Simulation summary

- In3(PO4)2 (I-43d, cubic): r2SCAN largest longitudinal e 1.10 C/m², largest longitudinal d 28.6 pC/N, largest shear d 49.5 pC/N, size of hydrostatic d 0.0 pC/N, largest longitudinal g 111 mV m/N, largest thickness coupling k2 5.1 %
- B2CS (I-42d, tetragonal): r2SCAN largest longitudinal e 0.99 C/m², largest longitudinal d 2.0 pC/N, largest shear d 3.5 pC/N, size of hydrostatic d 0.0 pC/N, largest longitudinal g 24.5 mV m/N, largest thickness coupling k2 2.2 %
- Ca2YSbO6 (Pc, monoclinic): r2SCAN largest longitudinal e 0.60 C/m², largest longitudinal d 9.1 pC/N, largest shear d 15.5 pC/N, size of hydrostatic d 4.0 pC/N, largest longitudinal g 28.0 mV m/N, largest thickness coupling k2 0.9 %
- Al2AsP (P-4m2, tetragonal): r2SCAN largest longitudinal e 0.04 C/m², largest longitudinal d 0.3 pC/N, largest shear d 0.6 pC/N, size of hydrostatic d 0.0 pC/N, largest longitudinal g 3.6 mV m/N, largest thickness coupling k2 0.0 %
- In3AlN4 (Cm, monoclinic): r2SCAN largest longitudinal e 1.05 C/m², largest longitudinal d 6.0 pC/N, largest shear d 9.6 pC/N, size of hydrostatic d 0.4 pC/N, largest longitudinal g 50.8 mV m/N, largest thickness coupling k2 3.5 %
- half-Heusler NbIrSn: r2SCAN largest longitudinal e 1.15 C/m², largest longitudinal d 7.0 pC/N, largest shear d 12.1 pC/N, size of hydrostatic d 0.0 pC/N, largest longitudinal g 25.3 mV m/N, largest thickness coupling k2 1.7 %
- Ca3ZnGe5O14 (P321, trigonal): r2SCAN largest longitudinal e 0.11 C/m², largest longitudinal d 2.4 pC/N, largest shear d 5.6 pC/N, size of hydrostatic d 0.0 pC/N, largest longitudinal g 13.3 mV m/N, largest thickness coupling k2 0.0 %
- Cu3TaTe3Se (R3m, rhombohedral): r²SCAN+rVV10 and r²SCAN largest longitudinal e 0.18 C/m², largest longitudinal d 3.2 pC/N, largest shear d 4.4 pC/N, size of hydrostatic d 1.6 pC/N, largest longitudinal g 43.2 mV m/N, largest thickness coupling k2 0.6 %
- Y3AlO6 (Cmc21, orthorhombic): r2SCAN largest longitudinal e 0.27 C/m², largest longitudinal d 2.4 pC/N, largest shear d 5.6 pC/N, size of hydrostatic d 0.9 pC/N, largest longitudinal g 19.5 mV m/N, largest thickness coupling k2 0.2 %
- NiAsO3 (P1, triclinic): r²SCAN+U and HSE06 largest longitudinal e 1.27 C/m², largest longitudinal d 12.7 pC/N, largest shear d 19.6 pC/N, size of hydrostatic d 4.4 pC/N, largest longitudinal g 112 mV m/N, largest thickness coupling k2 9.0 %
- Ti3Pd4Sb4 (I-42m, tetragonal): r2SCAN largest longitudinal e 0.18 C/m², largest longitudinal d 1.8 pC/N, largest shear d 3.2 pC/N, size of hydrostatic d 0.0 pC/N, largest longitudinal g 8.4 mV m/N, largest thickness coupling k2 0.1 %
- TlNb2PS10 (Pc, monoclinic): r²SCAN+rVV10 and r²SCAN largest longitudinal e 0.30 C/m², largest longitudinal d 9.4 pC/N, largest shear d 14.6 pC/N, size of hydrostatic d 6.7 pC/N, largest longitudinal g 88.1 mV m/N, largest thickness coupling k2 2.2 %
- TiMnCoSi (F-43m, cubic): r2SCAN largest longitudinal e 0.81 C/m², largest longitudinal d 2.7 pC/N, largest shear d 4.7 pC/N, size of hydrostatic d 0.0 pC/N, largest longitudinal g 5.7 mV m/N, largest thickness coupling k2 0.3 %
- DyAgTe2 (P-421m): r²SCAN+rVV10 and r²SCAN largest longitudinal e 0.32 C/m², largest longitudinal d 4.4 pC/N, largest shear d 15.4 pC/N, size of hydrostatic d 0.0 pC/N, largest longitudinal g 27.7 mV m/N, largest thickness coupling k2 0.7 %
- CaAu2F12 (C2, monoclinic): r²SCAN+rVV10 and r²SCAN largest longitudinal e 0.12 C/m², largest shear d 27.4 pC/N, size of hydrostatic d 1.1 pC/N, largest longitudinal g 322 mV m/N, largest thickness coupling k2 1.4 %, largest shear thickness coupling k2 7.3 %
- SrLaPS (R3m, rhombohedral): r²SCAN+rVV10 and r²SCAN largest longitudinal e 0.28 C/m², largest longitudinal d 2.4 pC/N, largest shear d 4.9 pC/N, size of hydrostatic d 0.1 pC/N, largest longitudinal g 14.1 mV m/N, largest thickness coupling k2 0.3 %
- CaLaMo2O8 (I-4): r²SCAN+U and HSE06 largest longitudinal e 0.25 C/m², size of hydrostatic d 0.0 pC/N, largest thickness coupling k2 0.4 %, largest shear thickness coupling k2 5.1 %, largest clamped film e31f 0.98 C/m², largest harvesting figure 7.2 GPa
- chalcopyrite-type NaPN2: r2SCAN largest longitudinal e 0.91 C/m², largest longitudinal d 5.5 pC/N, largest shear d 22.6 pC/N, size of hydrostatic d 0.0 pC/N, largest longitudinal g 60.2 mV m/N, largest thickness coupling k2 3.4 %
- Bi2SiO5 (Cmc21, orthorhombic): r2SCAN largest longitudinal e 4.00 C/m², largest longitudinal d 26.6 pC/N, largest shear d 43.9 pC/N, size of hydrostatic d 40.4 pC/N, largest longitudinal g 53.2 mV m/N, largest thickness coupling k2 22.0 %
- CdGaPS (R3m, rhombohedral): r2SCAN largest longitudinal e 0.15 C/m², largest longitudinal d 1.6 pC/N, largest shear d 2.5 pC/N, size of hydrostatic d 0.3 pC/N, largest longitudinal g 16.7 mV m/N, largest thickness coupling k2 0.2 %
- KCu2VS4 (Ama2, orthorhombic): r2SCAN largest longitudinal e 0.42 C/m², size of hydrostatic d 2.8 pC/N, largest longitudinal g 185 mV m/N
- BaAg2GeS4 (I222, orthorhombic): r2SCAN largest longitudinal e 0.01 C/m², largest longitudinal d 0.4 pC/N, largest shear d 8.4 pC/N, size of hydrostatic d 0.0 pC/N, largest longitudinal g 3.6 mV m/N, largest thickness coupling k2 0.0 %
- chalcopyrite CdSnP2 (I-42d): r²SCAN+rVV10 and r²SCAN largest longitudinal e 0.12 C/m², largest longitudinal d 1.4 pC/N, largest shear d 2.9 pC/N, size of hydrostatic d 0.0 pC/N, largest longitudinal g 11.6 mV m/N, largest thickness coupling k2 0.1 %
- C4H6FN3Zn (I-42d, tetragonal): r²SCAN+rVV10 and r²SCAN largest longitudinal e 0.02 C/m², size of hydrostatic d 0.0 pC/N, largest longitudinal g 107 mV m/N, largest thickness coupling k2 0.0 %, largest shear thickness coupling k2 0.3 %, largest clamped film e31f 0.06 C/m²